## YOBr (P4/nmm)
r2SCAN+rVV10 shifted to the HSE06 gap results
refractive index at long wavelengths: 1.98
electronic permittivity: 3.92
refractive index at 589 nm: 2.02
birefringence at long wavelengths: 0.093
birefringence at 589 nm: 0.100
Abbe number: 37